Compound	Case	Method	Remark	Frozen-atom removal energy (to take neutral Cl far away with every atom frozen) [eV]
Si(111), with one H on each top Si atom, then modified (H replaced by Cl: 0.9 per nm²)	recoil ejection of Cl from the surface, kick along the outward normal to the Cl atom, which has 1 Cl-Si bond to the surface and is outermost, 1.15 nm² cell at 0 K	RPBE on r²SCAN geometries	the same calculation in r2SCAN missed its lab check on differences between elements' cohesive energies	3.91